{"compound": "VW2MoSi8", "space_group": "P4/mmm", "system": "point defect W_V⁰, cell size N_atoms = 48", "method": "hybrid DFT (HSE06)", "near-Fermi-level density of states (DOS, window half-width ≈ 0.4 eV) [states/eV per atom]": 0.168}
{"compound": "SrInP", "space_group": "Pnma", "method": "DFT (PBEsol)", "near-Fermi-level density of states (DOS, window half-width ≈ 0.4 eV) [states/eV per atom]": 0.220}
{"compound": "Ti4MoC4N", "space_group": "R-3m", "system": "Ru substituting for Mo, 1 in 4", "method": "r2SCAN+SOC", "near-Fermi-level density of states (DOS, window half-width ≈ 0.4 eV) [states/eV per atom]": 0.290}
{"compound": "WPdNi4", "space_group": "F-43m", "method": "r2SCAN+rVV10", "near-Fermi-level density of states (DOS, window half-width ≈ 0.4 eV) [states/eV per atom]": 0.788}
{"compound": "LaVN2", "space_group": "P31", "method": "DFT (LDA)", "near-Fermi-level density of states (DOS, window half-width ≈ 0.4 eV) [states/eV per atom]": 0.586}
{"compound": "Fe4Ir2GaGe", "space_group": "P-4m2", "system": "Sn substituting for Ga, 1 in 4", "method": "DFT (r2SCAN)", "near-Fermi-level density of states (DOS, window half-width ≈ 0.4 eV) [states/eV per atom]": 0.534, "spin polarisation near the Fermi level [%]": -27.01, "total magnetic moment per cell [μB]": 44.76, "largest atomic spin magnetic moment [μB]": 3.029}
{"compound": "Ta2Rh5Ni", "space_group": "Pbam", "system": "point defect Vac_Rh⁰ (site 3 of 3), cell size N_atoms = 32", "method": "HSE12s", "near-Fermi-level density of states (DOS, window half-width ≈ 0.4 eV) [states/eV per atom]": 0.450}
{"compound": "TiMnFeAl", "space_group": "F-43m", "method": "MS2", "near-Fermi-level density of states (DOS, window half-width ≈ 0.4 eV) [states/eV per atom]": 0.838, "spin polarisation near the Fermi level [%]": -92.92, "largest atomic spin magnetic moment [μB]": 2.617}